Formula, System, Functional, Remark, "Decades of uptake selectivity, TiN(100) over SiO2, at 150 °C", "Decades of uptake selectivity, TiN(100) over SiO2, at 250 °C", "Decades of uptake selectivity, TiN(100) over SiO2, at 350 °C"
adsorbate-free TiN(100) paired with non-crystalline SiO2 bearing 4.1 OH per square nanometre, "initial uptake of TiCl4 after the inhibitor bis(dimethylamino)dimethylsilane (100 Pa; a layer with a one-molecule gap in each cell wherever it stays), precursor at 10 Pa", transition-state theory on r²SCAN+rVV10 (no better than guessing on published processes), "this method missed its lab check on sticking probabilities; first steps on ideal surfaces, not a film's selectivity; one patch of a glass that a learned potential made; the slab has a lower form; this approach missed its lab check on selectivity; uptake on SiO2 may be too high; uptake on TiN(100) may be too high", 3.4, 3.5, 3.5